DFT results

Compound, Space group, Functional, Static dielectric constant
Na2Si2O5, P2_1, DFT (r2SCAN), 5
RbHfF5, P-1, PBE0, 9